CrMnFe4As2 (P21/m); DFT (r2SCAN); enthalpy of formation -0.17 eV atom⁻¹
Rb2NaAgTe2 (P-4m2); DFT-PBE; total magnetic moment per atom 0.00 μ_B/atom
PtTa$_{2}$V (Ama2, orthorhombic); DFT-PBE; enthalpy of formation -0.40 eV atom⁻¹
FSSb (Cmc2$_{1}$, orthorhombic); DFT (r2SCAN); enthalpy of formation -1.22 eV atom⁻¹